DFT results

| crystal | system | functional | remark | result |
|---|---|---|---|---|
| HfSi(210) surface reaction SiF$_{3}$CH$_{3}$* → SiF$_{2}$CH$_{3}$* + F* (Si-terminated slab, cell edges b < c < a) | - | r2SCAN+rVV10//rev-vdW-DF2 | the same calculation in rev-vdW-DF2 missed its lab check; DFT didn't follow the whole path | barrier height from the adsorbed reactant to the transition state 0.52 eV; E$_{a}$,app (from the gas-phase reactant) -0.17 eV |
| reaction Ru(EtCp)2* → Ru(cyclo[C(CH2CH3)CCHCHCH])(EtCp)* + H* on Ru(10-15) precovered with 11.8 H per nm² | 1.69 nm² cell | rev-vdW-DF2 | this method missed its lab check on clean surfaces' barriers; an adsorbate's ring lies on the surface, and has nearly left its metal; an adsorbed state may be short-lived | barrier height from the adsorbed reactant to the transition state 0.98 eV |
| reaction Al(C2H5)3* → Al(C2H5)2* + C2H5* on Al-terminated γ-TiAl(110) precovered with 6.6 C2H5 per nm² | 1.37 nm² cell | RPBE//rev-vdW-DF2 | the surface itself rearranges; an adsorbed state may be short-lived; the barrier may be too high, as the path starts above the reactants' lowest state; the saddle has no imaginary mode on a rigid slab; the layer rearranges into a higher form than its reference, and a lower one may exist; may include a further rebuilding of the surface; the reactant is unbound in this method, so this means little | barrier height from the adsorbed reactant to the transition state 5.18 eV |
| the reaction SiHN(C(CH3)(NCH3))(CH3)* → Me-amd* + SiH* on Co(0001) | Me-amd: N,N'-dimethylacetamidinate | rev-vdW-DF2 | this method missed its lab check | barrier height from the adsorbed reactant to the transition state 0.22 eV |
| the reaction Ti(C6H6)2* → Ti(C6H6)* + C6H6* on Si-terminated C54-TiSi2(111) precovered with 8.8 Cl per nm² | 1.82 nm² cell | RPBE//rev-vdW-DF2 | the surface itself rearranges; an adsorbed state may be short-lived; the layer has a lower arrangement that the search missed; the barrier may be far too high, as the path may not begin at the reactant's lowest pose; the layer rearranges into a higher form than its reference, and a lower one may exist; may include a further rebuilding of the surface; DFT didn't follow the whole path | barrier height from the adsorbed reactant to the transition state 0.48 eV |
| the reaction IrF6* → IrF5* + F* on Ir(211) precovered with 11.0 F per nm² | 1.09 nm² cell | rev-vdW-DF2 | this method missed its lab check on clean surfaces' barriers; the layer rearranges into a higher form than its reference, and a lower one may exist; the barrier may be too high, as the path starts above the reactants' lowest state; a lower path, on which other bonds change too, may exist | barrier height from the adsorbed reactant to the transition state 0.91 eV |
| dissociation of adsorbed CH$_{3}$CH(CH$_{3}$)OH to adsorbed CH$_{3}$CH(CH$_{3}$)O and H on Mo(110) with 2.3 preadsorbed acetylacetonate ligands per nm² | 1.75 nm² cell, acac: acetylacetonate | RPBE//rev-vdW-DF2 | the layer has a lower arrangement that the search missed; the reactant is unbound in this method, so this means little | barrier height from the adsorbed reactant to the transition state 0.11 eV |
| SiH$_{2}$Cl$_{2}$* → SiHCl$_{2}$* + H* on Si-terminated TaSi$_{2}$(10-12) with 11.8 Si/nm² preadsorbed | 1.53 nm² cell | r2SCAN+rVV10//rev-vdW-DF2 | the same calculation in rev-vdW-DF2 missed its lab check on clean surfaces' barriers | barrier height from the adsorbed reactant to the transition state 0.78 eV; reverse E$_{a}$ relative to isolated adsorbed products 2.00 eV; E$_{a}$,app (from the gas-phase reactant) 0.30 eV |
| conversion of cyclo[CH(CH$_{3}$)CH$_{2}$N(CH$_{3}$)$_{2}$SiHO]* into SiHN(CH$_{2}$CH(CH$_{3}$)(O))(CH$_{3}$)$_{2}$* on nickel(111) | - | rev-vdW-DF2 | this method missed its lab check | barrier height from the adsorbed reactant to the transition state 1.28 eV |
| the reaction Rh(C2H4)2(Cp)* → Rh(cyclo[CCHCHCHCH])(C2H4)2* + H* on Rh(211) precovered with 7.9 NH per nm² | 1.78 nm² cell | optB88-vdW//rev-vdW-DF2 | the same calculation in rev-vdW-DF2 missed its lab check on clean surfaces' barriers | barrier height from the adsorbed reactant to the transition state 1.04 eV; E$_{a}$,app (from the gas-phase reactant) 0.00 eV |
| surface reaction SiH$_{2}$I$_{2}$* → SiH$_{2}$I* + I* on silicon-terminated tetragonal WSi$_{2}$(112) precovered with 4.0 N(CH$_{3}$)$_{2}$/nm² | 1.24 nm² cell | RPBE//rev-vdW-DF2 | the barrier may be too high, as the path starts above the reactants' lowest state; the saddle has no imaginary mode on a rigid slab; the layer rearranges into a higher form than its reference, and a lower one may exist; the reactant is unbound in this method, so this means little | barrier height from the adsorbed reactant to the transition state 2.18 eV |
| the reaction SiH3CH3* → SiH2CH3* + H* on Co/Si-terminated CoSi(100) precovered with 3.2 Me-amd per nm² | 1.56 nm² cell, Me-amd: N,N'-dimethylacetamidinate | optB88-vdW//rev-vdW-DF2 | the same calculation in rev-vdW-DF2 missed its lab check on clean surfaces' barriers; it may split as it lands; the layer has a lower arrangement that the search missed | barrier height from the adsorbed reactant to the transition state 0.74 eV |
| the reaction CH3CHCH* → CH2CHCH* + H* on Si-terminated Mo5Si3(110) | - | optB88-vdW//rev-vdW-DF2 | the same calculation in rev-vdW-DF2 missed its lab check; a much lower path may exist | barrier height from the adsorbed reactant to the transition state 1.24 eV |
| fragmentation of surface-bound SiI$_{2}$CH$_{2}$CHCH$_{2}$ into CH$_{2}$CHCH$_{2}$ and SiI$_{2}$ adsorbates on NiSi(010) (Ni and Si in the terminating layer, unit cell edges b < a < c) | - | optB88-vdW//rev-vdW-DF2 | the same calculation in rev-vdW-DF2 missed its lab check; further bonds break past the saddle | barrier height from the adsorbed reactant to the transition state 1.49 eV |
| elementary step CH$_{3}$N(CH$_{2}$)CH$_{2}$* → CH$_{3}$NCH$_{2}$* + CH$_{2}$* over Al/Cu-terminated CuAl$_{2}$(101) (θ phase) | - | r2SCAN+rVV10//rev-vdW-DF2 | the same calculation in rev-vdW-DF2 missed its lab check | barrier height from the adsorbed reactant to the transition state 1.05 eV |
| the reaction Al(CH3)3* → Al(CH3)2* + CH3* on Al/Ni-terminated NiAl(110) precovered with 2.4 dmap per nm² | 1.64 nm² cell, dmap: 1-dimethylamino-2-propoxide | RPBE//rev-vdW-DF2 | the layer has a lower arrangement that the search missed; the saddle has no imaginary mode on a rigid slab; the reactant is unbound in this method, so this means little | barrier height from the adsorbed reactant to the transition state 1.00 eV |
| reaction SiF$_{2}$I$_{2}$* → SiF$_{2}$I* + I* on Si-terminated ZrSi$_{2}$(021) (axes c < a < b) | - | r2SCAN+rVV10//rev-vdW-DF2 | the same calculation in rev-vdW-DF2 missed its lab check; the saddle has no imaginary mode on a rigid slab; the saddle is mainly another motion than the bond's breaking | barrier height from the adsorbed reactant to the transition state 0.07 eV; E$_{a}$,app (from the gas-phase reactant) -0.49 eV |
| reaction Ru(dmbd)(CO)3* → Ru(dmbd)(CO)2* + CO* on Al-terminated RuAl(100) precovered with 16.1 H per nm² | 1.61 nm² cell, dmbd: 2,3-dimethylbutadiene | optB88-vdW//rev-vdW-DF2 | the same calculation in rev-vdW-DF2 missed its lab check on clean surfaces' barriers; the barrier may be too high, as the path starts above the reactants' lowest state; the saddle has no imaginary mode on a rigid slab | barrier height from the adsorbed reactant to the transition state 0.90 eV; E$_{a}$,app (from the gas-phase reactant) -1.57 eV; transition-state destabilization relative to the clean surface, both energies referenced to the gas (positive = less stable) -0.88 eV |
| dissociation of adsorbed PH$_{2}$ into adsorbed PH and H on the Co/Si-terminated CoSi$_{2}$(110) surface | - | optB88-vdW//rev-vdW-DF2 | the same calculation in rev-vdW-DF2 missed its lab check | barrier height from the adsorbed reactant to the transition state 0.39 eV |
| dissociation of adsorbed AlH(CH$_{3}$O) into Al(CH$_{3}$O)* and H* on Al-terminated ZrAl$_{3}$(110) (D0₂₃ structure) | - | optB88-vdW//rev-vdW-DF2 | the same calculation in rev-vdW-DF2 missed its lab check | barrier height from the adsorbed reactant to the transition state 0.62 eV |
| elementary step cyclo[CH$_{2}$CH$_{2}$CHCHCH]* → c-C5H6* + H* on Ti$_{5}$Si$_{3}$(0001) (Si/Ti termination) | - | RPBE//rev-vdW-DF2 | the program warned about an electronic state | barrier height from the adsorbed reactant to the transition state 0.81 eV |
| step Al(N,N'-dimethylacetamidinate)* → Al* + N,N'-dimethylacetamidinate* on Cu(111) | Me-amd: N,N'-dimethylacetamidinate | optB88-vdW//rev-vdW-DF2 | the same calculation in rev-vdW-DF2 missed its lab check; DFT didn't follow the whole path | barrier height from the adsorbed reactant to the transition state 1.52 eV |
| fragmentation of surface-bound Mo(PF$_{3}$)$_{5}$ into surface-bound Mo(PF$_{3}$)$_{4}$ and PF$_{3}$ on the (001) face of beta-Mo$_{2}$N terminated by molybdenum and nitrogen | - | rev-vdW-DF2 | this method missed its lab check; the path may rise further; a lower path, on which other bonds change too, may exist; only an estimate, as no saddle converged | barrier height from the adsorbed reactant to the transition state 0.58 eV |
| reaction SiH2I2* → SiH2I* + I* on Si-terminated IrSi(011) (axes b < a < c) precovered with 4.4 PF3 per nm² | 1.57 nm² cell | r2SCAN+rVV10//rev-vdW-DF2 | the same calculation in rev-vdW-DF2 missed its lab check on clean surfaces' barriers | barrier height from the adsorbed reactant to the transition state 1.16 eV; E$_{a}$,app (from the gas-phase reactant) 0.74 eV |